Simulation summary

| formula | case | functional | remark | 298 K reaction enthalpy [eV] |
|---|---|---|---|---|
| the reaction RuCl4(g) + Si2H6(g) → Ru(s) + 2 SiCl2(g) + 3 H2(g) | - | ωB97M-V with measured sublimation enthalpies | this method missed its lab check | -3.48 |
| reaction Mo(PhEt)2(g) + 8 HCHO(g) → Mo(s) + 8 C2H2(g) + 8 CO(g) + 10 H2(g) | PhEt: ethylbenzene | ωB97M-V with measured sublimation enthalpies | this method missed its lab check | 17.35 |